Computed values

formula, symmetry, case, theory, highest power factor over relaxation time (300 K) [×10¹⁰ W/(m K² s)], highest power factor over relaxation time (600 K) [×10¹⁰ W/(m K² s)], highest power factor over relaxation time (900 K) [×10¹⁰ W/(m K² s)]
InSb3S6, "P2_1/m, monoclinic", n-type conduction, r2SCAN + spin-orbit coupling, 8.8, 14, 22
GaInAg2S4, "I-4, tetragonal", n-type conduction, HSE06 + spin-orbit coupling, 1.7, 4.6, 8.3
Cd4HgS5, "R3m, rhombohedral", n-type conduction, HSE06 + spin-orbit coupling, 1.5, 4.1, 7.0
ScAgSrSe3, "P2_1/m, monoclinic", hole transport, HSE06 + spin-orbit coupling, 4.8, 12, 18
cubic K2CsSb, -, hole transport, r2SCAN + spin-orbit coupling, 25, 41, 47
SnMgAsP, "I2_12_12_1, orthorhombic", n-type conduction, r2SCAN + spin-orbit coupling, 20, 56, 85
AuYO2, "R-3m, rhombohedral", hole transport, HSE06 + spin-orbit coupling, 63, 100, 120
TiK2O3, "Cmcm, orthorhombic", hole transport, r2SCAN + spin-orbit coupling, 19, 36, 40